With LAK on r2SCAN geometries, we obtain for an O atom (bonded to 1 In, 1 Ga and 2 Zn; 3.38 Å from the defect) at interstitial H (charge -1; as a hydroxyl; nearest metals Ga at 2.4 Å, In at 2.6 Å, Ga at 2.7 Å, Ga at 2.9 Å and Zn at 3.1 Å) in amorphous phase of InGaZnO$_{4}$ (3 K/ps quench) (remark: such values missed their lab check; a learned potential made the glass; metals trap two of the electrons, and in HSE06 such forms are almost never as stable as charge +1) a ¹⁷O QCC (C_Q) of 1.45 MHz.

With HSE06 on r2SCAN geometries, we obtain for an O atom (neighbours Zn at 1.93 Å (which has 3 O), In at 2.03 Å (5 O), In at 2.06 Å (5 O); 2.8 Å from the defect) at interstitial H (charge -1; as H on metal; nearest metals Zn at 1.6 Å, Zn at 1.7 Å, Ga at 3.1 Å, In at 3.3 Å and In at 3.3 Å) in a-In–Ga–Zn–O with cation ratio In:Ga:Zn = 3:1:2 (remark: such values missed their lab check; a learned potential made the glass; usually not the lowest form at this charge) a ¹⁷O QCC (C_Q) of 5.00 MHz and a quadrupolar asymmetry parameter η$_{Q}$ of 0.61.